Q: What does optB88-vdW give for tantalum replacing niobium in Zr3NbCu2 (space group #123) (sublattice concentration 1/4) (remark: doubtful: it includes the strain energy of another functional's geometry)?
A: The ΔE_sub is 0.2 eV.

Q: What does HSE give for oxygen replacing nitrogen (site 1 of 3) in Ta3V2N5 (space group #187) (sublattice concentration 1/20)?
A: The ΔE_sub is -0.9 eV.

Task: estimate the vdW-DF2 result for cerium replacing lanthanum in BaLa2ZnS5 (space group #140) (sublattice concentration 1/8) (remark: doubtful: it includes the strain energy of another functional's geometry).
Answer: ΔE_sub 0.4 eV

Task: estimate the optB86b-vdW result for cadmium replacing gold in Nb6RhAu (space group #200) (sublattice concentration 1/4) (remark: doubtful: it includes the strain energy of another functional's geometry).
Answer: ΔE_sub 1.0 eV

Task: estimate the r²SCAN+rVV10 result for aluminum replacing mercury (site 2 of 2) in Hg2SnSiAs4 (space group #82) (sublattice concentration 1/8).
Answer: ΔE_sub -0.3 eV

Q: What does GGA-PBEsol give for cadmium replacing silver in RbAgZnSe2 (space group #12) (sublattice concentration 1/6)?
A: The ΔE_sub is 0.8 eV.

Task: estimate the OFR2 result for Zr substituting for Sc (site 2 of 4) in YSc4InN6 (space group Pm) (1 in 16).
Answer: ΔE_sub 0.1 eV

Q: What does r²SCAN+rVV10 give for P substituting for N (6-fold site) in SrHf3N4 (space group P63/mmc) (1 in 24) (remark: doubtful: it includes the strain energy of another functional's geometry)?
A: The ΔE_sub is 3.1 eV.

Q: What does LDA give for lead replacing ruthenium in B2 TiRu (space group #221) (sublattice concentration 1/16) (remark: doubtful: it includes the strain energy of another functional's geometry)?
A: The ΔE_sub is 3.1 eV.

Task: estimate the SevenNet-0 (machine-learned potential) result for gold replacing platinum in LaPtPdIn (space group #187) (sublattice concentration 1/8).
Answer: ΔE_sub 0.4 eV

Task: estimate the PET-OMat-S (machine-learned potential) result for copper replacing nickel (site 2 of 3) in Ni6Sb (space group #123) (sublattice concentration 1/24).
Answer: ΔE_sub 0.0 eV

Task: estimate the r²SCAN result for arsenic replacing silicon (9-fold site) in Y3Pt2Si3 (space group #63) (sublattice concentration 1/18).
Answer: ΔE_sub -0.7 eV